| crystal | symmetry | case | functional | remark | result |
|---|---|---|---|---|---|
| orthorhombic Si2 Zr1 | Cmcm | substrate-free layer, 3.22 nm thick, parallel to the (010) plane, 21-atomic-layer slab, Si-terminated on both sides, unrelaxed spacing of 2.14 Å to the subsurface Zr layer | PBEsol + non-self-consistent spin-orbit coupling on rescaled r2SCAN geometries | - | g(E$_{F}$), electronic density of states per atom at the Fermi level 0.357 states/(eV atom) |
| Mo | Im-3m | randomly placed As atoms on Mo sites, 3.0 per 100 lattice sites | LDA on PBEsol geometries | - | g(E$_{F}$), electronic density of states per atom at the Fermi level 0.59 states/(eV atom) |
| tetragonal P1 Ta1 | I4$_{1}$md | substrate-free layer, 0.57 nm thick, parallel to the (001) plane, asymmetric slab of 4 atomic layers, ordered O adlayer (9 atoms/nm²) on the Ta-terminated top surface | RPBE on rescaled r2SCAN geometries | - | N(E$_{F}$) per atom of the conductor 0.316 states/(eV atom) |
| tetragonal Al3 Hf1 | I4/mmm | free-standing [001] NW (diameter 0.44 nm), Al3Ti-type (D022), 8 atoms per axial period, composition Al$_{6}$Hf$_{2}$ | PBEsol on rescaled r2SCAN geometries | partly reconstructed from the ideal cut | g(E$_{F}$), electronic density of states per atom at the Fermi level 0.482 states/(eV atom) |
| cubic Al2 Au1 | Fm$\bar{3}$m | substrate-free layer, 0.42 nm thick, parallel to the (110) plane, number of atomic layers N = 2 | PBEsol + non-self-consistent spin-orbit coupling on rescaled r2SCAN geometries | - | g(E$_{F}$), electronic density of states per atom at the Fermi level 0.360 states/(eV atom) |
| trigonal N1 Ta2 | P$\bar{3}$m1 | substrate-free layer, 2.45 nm thick, parallel to the (0001) plane, 15-atomic-layer slab, Ta-terminated on both sides, unrelaxed spacing of 1.26 Å to the subsurface N layer | r2SCAN meta-GGA | - | g(E$_{F}$), electronic density of states per atom at the Fermi level 0.340 states/(eV atom) |
| orthorhombic Si2 Ti1 | Cmcm | free-standing [001] NW (diameter 0.45 nm), 4 atoms per unit cell, composition TiSi$_{3}$ | PBEsol on rescaled r2SCAN geometries | partly reconstructed from the ideal cut | g(E$_{F}$), electronic density of states per atom at the Fermi level 0.790 states/(eV atom) |